the gas-phase silylation Ru(Me-amd)2(CO)2 + Si2H6 → Ru(Me-amd)(SiH3)(CO)2 + SiH3N(C(CH3)(NCH3))(CH3), Me-amd: N,N'-dimethylacetamidinate | PW6B95-D3(BJ)//ωB97X-D3(BJ) (ωB97X-V for some structures) (remark: not checked against measurements) | enthalpy change of the reaction at 298 K -45.4 kJ/mol
aqueous cleavage of the Si-O bond of Si(OH)3-OH by H2O2 (keeping its O-O bond), plus 3 explicit H2O, etchant conc. 1 M, proceeding associatively | LC-ωPBE-D3(BJ)/SMD//B3LYP-D4 (remark: this method missed its lab check) | Gibbs free energy of association of the separated reactants into the reactant complex at 25 °C 20.6 kJ/mol | free energy of intermediate 1 (adduct) at 25 °C with respect to the separated reactants 78.3 kJ/mol | Gibbs free energy change from the separated reactants to the second intermediate, an adduct, at 25 °C 67.2 kJ/mol | G_rel of the 3rd intermediate (adduct, T = 25 °C, zero at isolated reactants) 66.1 kJ/mol | Gibbs energy ΔG of the Si–O bond-breaking transition state TS3 at 25 °C referenced to infinitely separated reactants 71.4 kJ/mol | relative Gibbs energy of the post-reaction complex (25 °C, separated reactants as zero) 33.5 kJ/mol